formula	case	theory	remark	La···O separation of the attacked centre and the leaving atom [Å]	internuclear distance r between the attacked lanthanum and the oxygen of the attacking molecule [Å]	r(O_mol···H_transferred) [Å]	O···H distance (leaving atom to transferred atom) [Å]
a-LaAlO<sub>3</sub>	reaction La-O + H2O → La-OH + H-O of one molecule with one La-O bond, at one 2.5 Å bond picked for a low transition state, with the attacked La bonded to 6 O, and the leaving O to 1 Al and 3 La at angles of 91°, 111° and 141° to the bond, with the molecule beside it, before it reacts	r2SCAN+rVV10	a learned potential made the glass; other bonds change too	2.99	2.52	1.01	1.69